First-principles data

Within r2SCAN+rVV10, Tl3AsCl6 [P21/c] is found to have an average Tl Bader charge of 0.76 e, an average As Bader charge of 1.36 e and an average Cl Bader charge of -0.61 e.